First-principles data

PBEsol predicts that the (010) surface of TmSeO3Cl (Pnma) (6.9 Å film) has a largest local magnetic moment (spin contribution) of 1.793 Bohr magnetons.